DFT results

With r2SCAN, we obtain for MgMo2O7 (Pa-3) an energy of formation of -2.3 eV/atom.

Calculations on W2BiSe3SBr2Cl (C2) with r2SCAN yield an energy of formation of -0.8 eV/atom.

Calculations on BiZn2O2(PO4) (Pnma) with r2SCAN yield an energy of formation of -1.9 eV/atom.

Calculations on Cd2Cs2AsTeCl (I4mm) with r2SCAN yield an energy of formation of -1.1 eV/atom.

Calculations on NbIr3 intermetallic (P63/mmc) with r2SCAN yield an energy of formation of -0.7 eV/atom.

With r2SCAN, we obtain for lutetium copper sulfide (LuCuS2) (P2/m) an energy of formation of -1.6 eV/atom.

Calculations on Mg2Mo3O8 (P63mc) with HSE06 yield an energy of formation of -2.3 eV/atom.

With HSE06, we obtain for KNbTeO6 (Ima2) an energy of formation of -1.9 eV/atom.

With r2SCAN, we obtain for Mo17FeSi36 (P4/mmm) an energy of formation of -0.4 eV/atom.

Calculations on ZnNa2SbI (P4/nmm) with r2SCAN yield an energy of formation of -0.8 eV/atom.

Calculations on SiC (Pnma) with r2SCAN yield an energy of formation of -0.3 eV/atom. In experiments on SiC (β, cubic, F-43m), the formation enthalpy is -65.3 kJ/mol (298 K).

With r2SCAN, we obtain for Ca4Ba3H12BrCl (P-6) an energy of formation of -0.9 eV/atom.